{"compound": "amorphous SiO2 surface bearing 4.1 OH per square nanometre", "system": "etch step (*O)2SiF(OH) + HF(g) + H2O(g) → (*O)SiF2(OH) + *OH + H2O(g) (HF breaking the Si-O back bond, with H2O as the proton's relay), at a site where one Si atom starts bonded to F at 1.59, O at 1.59, O at 1.61, O at 1.63 Å, 1.45 nm² cell", "method": "RPBE//r2SCAN+rVV10", "remark": "r2SCAN+rVV10 missed its lab check on barriers; a better way to the gas may need less; one patch of a glass that a learned potential made; one site of one small amorphous model; the reference surface relaxed to a lower form; the surface is metastable, as it has a lower form", "effective barrier including desorption, defined as the largest rise from any state to a later state [eV]": 0.64}